TiN(111), with a full layer of O in the places of the next N, and H on one O in three, carrying the product of O-H* + Mo(NMe2)4 → O-Mo(NMe2)3* + HNMe2, H2 adsorbed, 0.93 nm² cell by rev-vdW-DF2//r2SCAN+rVV10 (remark: not checked against measurements; the precursor's own reaction is doubtful) -> molecular adsorption energy, E(surface + molecule) − E(surface) − E(molecule) -0.13 eV
amorphous WO3 with 4.1 OH per nm² (a model of tungsten's native oxide), carrying the product of O-H* + MoOCl4 → O-MoOCl3* + HCl, H2 adsorbed, 1.46 nm² cell by HSE06-D3(BJ)//r2SCAN+rVV10 (remark: not checked against measurements; one patch of a glass that a learned potential made; the precursor's own reaction is doubtful; the reference surface relaxed to a lower form) -> molecular adsorption energy, E(surface + molecule) − E(surface) − E(molecule) -0.13 eV
bare Ru(0001), MoO2Cl2 adsorbed on a full inhibitor layer of butanal (bound by butanal → C4H7O* + ½ H2; 3.8 per nm²), 1.57 nm² cell by r2SCAN+rVV10 (remark: not checked against measurements) -> molecular adsorption energy, E(surface + molecule) − E(surface) − E(molecule) -1.52 eV
methylated amorphous SiO2 (a model of SiOCH), with 2.8 Si-CH3 and 1.4 OH per nm², H2 adsorbed on a full inhibitor layer of butyltrihydroxysilane (bound by Si(nBu)(OH)3 → SiC4H11O3* + H*; 2.8 per nm²), 1.45 nm² cell by ωB97M-V//r2SCAN+rVV10 (remark: r2SCAN+rVV10 missed its lab check on layers' densities and losses; one patch of a glass that a learned potential made; the slab may have a lower form) -> molecular adsorption energy, E(surface + molecule) − E(surface) − E(molecule) -0.11 eV
amorphous InGaZnO4 with 6.9 OH per nm², bis(ethylcyclopentadienyl)ruthenium adsorbed on a full inhibitor layer of aniline (bound by aniline + OH* → C6H6N* + H2O; 4.3 per nm²), less one molecule per cell,, 1.16 nm² cell by optB88-vdW//r2SCAN+rVV10 (remark: not checked against measurements; crowded by its periodic images; one patch of a glass that a learned potential made; the slab has a lower form) -> molecular adsorption energy, E(surface + molecule) − E(surface) − E(molecule) -1.22 eV
OH-terminated amorphous HfO2 (6.7 OH nm⁻²), bis(ethylbenzene)molybdenum adsorbed, 1.19 nm² cell by rev-vdW-DF2//r2SCAN+rVV10 (remark: not checked against measurements; crowded by its periodic images; one patch of a glass that a learned potential made) -> molecular adsorption energy, E(surface + molecule) − E(surface) − E(molecule) -1.15 eV
wurtzite-type CoO(0001) surface with a bridging OH coverage of 5.7 nm⁻² (model of the native oxide of Co), bis(ethylbenzene)molybdenum adsorbed, 1.40 nm² cell by HSE06-D3(BJ)//r2SCAN+rVV10 (remark: not checked against measurements) -> molecular adsorption energy, E(surface + molecule) − E(surface) − E(molecule) -1.09 eV
OH-terminated amorphous Ta2O5 (4.7 OH nm⁻²), tricarbonyl(trimethylenemethane)ruthenium adsorbed on a full inhibitor layer of butylphosphonic acid (bound by BuPO3H2 + OH* → PC4H10O3* + H2O; 4.7 per nm²), less one molecule per cell,, 1.27 nm² cell by r2SCAN+rVV10 (remark: not checked against measurements; one patch of a glass that a learned potential made; the reference layer relaxed to a lower form; the slab has a lower form) -> molecular adsorption energy, E(surface + molecule) − E(surface) − E(molecule) -0.67 eV
Cu(111) (clean surface), bis(ethylcyclopentadienyl)ruthenium adsorbed on a full inhibitor layer of p-toluidine (bound by toluidine → C7H8N* + ½ H2; 4.0 per nm²), less one molecule per cell,, 1.48 nm² cell by r2SCAN+rVV10 (remark: not checked against measurements) -> molecular adsorption energy, E(surface + molecule) − E(surface) − E(molecule) -0.82 eV
OH-terminated amorphous Al2O3 (7.2 OH nm⁻²), WOCl4 adsorbed on a full inhibitor layer of (dimethylamino)trimethylsilane (bound by SiMe3(NMe2) + H* → SiC3H9* + C2H7N; 2.7 per nm²), less one molecule per cell,, 1.11 nm² cell by r2SCAN+rVV10 (remark: not checked against measurements; one patch of a glass that a learned potential made; the adsorbed precursor has a lower state, perhaps behind a barrier; the slab has a lower form) -> molecular adsorption energy, E(surface + molecule) − E(surface) − E(molecule) -1.34 eV
Co(0001) (clean surface), H2O adsorbed on a full inhibitor layer of (dimethylamino)trimethylsilane (bound by SiMe3(NMe2) → SiC5H14N* + ½ H2; 2.0 per nm²), 1.47 nm² cell by r2SCAN+rVV10 (remark: this method missed its lab check on layers' densities and losses) -> molecular adsorption energy, E(surface + molecule) − E(surface) − E(molecule) -0.48 eV
pristine NiSi(010) in the Pnma setting, where b is the smallest lattice parameter, bis(ethylcyclopentadienyl)ruthenium adsorbed on a full inhibitor layer of butanethiol (bound by BuSH → C4H9S* + H*; 4.4 per nm²), 1.13 nm² cell by optB88-vdW//r2SCAN+rVV10 (remark: not checked against measurements; the slab has a lower form) -> molecular adsorption energy, E(surface + molecule) − E(surface) − E(molecule) -1.06 eV
Ru(0001) surface covered by disordered RuO2 with 3.8 OH/nm² (Ru native-oxide model), tetrakis(dimethylamido)hafnium adsorbed on a full inhibitor layer of acetylacetone (enol) (bound by Hacac + OH* → C5H7O2* + H2O; 2.5 per nm²), 1.57 nm² cell by rev-vdW-DF2//r2SCAN+rVV10 (remark: not checked against measurements; its electronic state is in doubt; one patch of a glass that a learned potential made) -> molecular adsorption energy, E(surface + molecule) − E(surface) − E(molecule) -1.14 eV
amorphous Si3N4 bearing 4.3 fluorine atoms and 4.3 NH groups per square nanometer, bis(ethylbenzene)molybdenum adsorbed, 1.16 nm² cell by r2SCAN+rVV10 (remark: not checked against measurements; a structure isn't fully relaxed; crowded by its periodic images; one patch of a glass that a learned potential made; the slab has a lower form) -> molecular adsorption energy, E(surface + molecule) − E(surface) − E(molecule) -0.94 eV
bare Rh(111), MoF6 adsorbed, 0.99 nm² cell by r2SCAN+rVV10 (remark: r2SCAN+rVV10's magnetism here may be an artefact) -> molecular adsorption energy, E(surface + molecule) − E(surface) − E(molecule) -1.58 eV
Si(100)-2×1 fully covered by H–Si–Si–OH dimers with the same orientation along the row, (cyclopentadienyl)tris(dimethylamido)hafnium adsorbed, 1.18 nm² cell by optB88-vdW//r2SCAN+rVV10 (remark: not checked against measurements) -> molecular adsorption energy, E(surface + molecule) − E(surface) − E(molecule) -1.14 eV
Pt(111) (clean surface), methoxo(methyl)bis(methylcyclopentadienyl)hafnium adsorbed, 1.07 nm² cell by rev-vdW-DF2//r2SCAN+rVV10 (remark: this method missed its lab check on desorption; its electronic state is in doubt) -> molecular adsorption energy, E(surface + molecule) − E(surface) − E(molecule) -1.74 eV
W(110) (clean surface), tetrakis(dimethylamido)hafnium adsorbed on a full inhibitor layer of pinacolborane (bound by HBpin → BC6H12O2* + ½ H2; 2.7 per nm²), 1.48 nm² cell by rev-vdW-DF2//r2SCAN+rVV10 (remark: not checked against measurements) -> molecular adsorption energy, E(surface + molecule) − E(surface) − E(molecule) -0.66 eV
Cu2O(100) with 5.6 bridging OH per nm² (a model of copper's native oxide), carrying the product of Ru(cymene)(chd) → C16H21Ru* + H* (by C-H scission, and then H2O leaves to the gas, taking the surface's OH with it), H2 adsorbed, 1.43 nm² cell by HSE06-D3(BJ)//r2SCAN+rVV10 (remark: not checked against measurements; the precursor's own reaction is doubtful) -> molecular adsorption energy, E(surface + molecule) − E(surface) − E(molecule) -0.12 eV
bare cubic TaN(100), distorted, H2 adsorbed on a full inhibitor layer of pyridine (bound by pyridine → C5H4N* + ½ H2; 5.2 per nm²), 1.54 nm² cell by optB88-vdW//r2SCAN+rVV10 (remark: r2SCAN+rVV10 missed its lab check on layers' densities and losses; its electronic state is in doubt; the ideal slab's distortion is peculiar to this cell) -> molecular adsorption energy, E(surface + molecule) − E(surface) − E(molecule) -0.06 eV
hydroxylated rutile SnO2(110), with 4.7 terminal OH and 4.7 bridging OH per nm², MoO2Cl2 adsorbed on a full inhibitor layer of (dimethylamino)trimethylsilane (bound by SiMe3(NMe2) + H* → SiC3H9* + C2H7N; 2.3 per nm²), less one molecule per cell,, 1.29 nm² cell by r2SCAN+rVV10 (remark: not checked against measurements; sensitive to the slab's thickness) -> molecular adsorption energy, E(surface + molecule) − E(surface) − E(molecule) -0.99 eV
molybdenum (110) surface with an ordered (2×1) oxygen adlayer in three-fold hollows at half-monolayer coverage, HfCl4 adsorbed on a full inhibitor layer of butanethiol (bound by BuSH → C4H9S* + ½ H2; 5.0 per nm²), less one molecule per cell,, 1.82 nm² cell by r2SCAN+rVV10 (remark: not checked against measurements; the reference layer relaxed to a lower form) -> molecular adsorption energy, E(surface + molecule) − E(surface) − E(molecule) -0.44 eV
Ge(100)-(2×1), with one H on each dimer atom, MoO2Cl2 adsorbed, 1.28 nm² cell by HSE06-D3(BJ)//r2SCAN+rVV10 (remark: not checked against measurements) -> molecular adsorption energy, E(surface + molecule) − E(surface) − E(molecule) -0.67 eV
hydroxylated monoclinic ZrO2(-111), with 4.5 bridging OH per nm², carrying the product of O-H* + Mo(MeCp)(CO)2(NO) → O-Mo(CO)2(NO)* + MeCpH, H2 adsorbed, 1.33 nm² cell by HSE06-D3(BJ)//r2SCAN+rVV10 (remark: not checked against measurements; the reference surface relaxed to a lower form) -> molecular adsorption energy, E(surface + molecule) − E(surface) − E(molecule) -0.10 eV